Simulation summary

Hf3S5Te in P31m, trigonal, freestanding sheet, 1-layer-thick film
functional: rVV10
ionization potential: 6.0 eV

Y3MoC3 in Cmcm, neutral Y vacancy (site 2 of 2), 28-atom cell
functional: r2SCAN+rVV10
density of states within about 0.4 eV of the Fermi level: 0.264 states/eV per atom

Mo4Ni3 in Cmmm, orthorhombic
functional: N12
density of states within about 0.4 eV of the Fermi level: 1.163 states/eV per atom

Ga2BP2Sb in F222
functional: r2SCAN meta-GGA
volume: 20 Å³ per atom